DFT results

monoclinic AlGa2InPN3 (Pm) | DFT-PBEsol | average distance from N to its 4 nearest neighbors 2.041 angstrom | average distance from P to its 4 nearest neighbors 2.321 angstrom
orthorhombic AlGa4PN4 (Imm2) | DFT-PBE | average distance from N to its 4 nearest neighbors 1.993 angstrom
Mg2Be4PN3 (Cm) | DFT-PBEsol | average distance from N to its 4 nearest neighbors 1.805 angstrom | average distance from P to its 4 nearest neighbors 2.122 angstrom